Computed values

MgNi7Co2O8(BO3)2 (space group P2/m) by HSE06 → formation energy -1.73 eV per atom
AlSnO2 (space group P1) by r2SCAN+rVV10 → formation energy -2.42 eV per atom
LaCu(CO3)2 (space group P21), no spin by r2SCAN+rVV10 → formation energy -1.98 eV per atom
K<sub>3</sub>PtI (potassium platinum iodide) (space group P-6m2) by r2SCAN+rVV10 → formation energy -0.58 eV per atom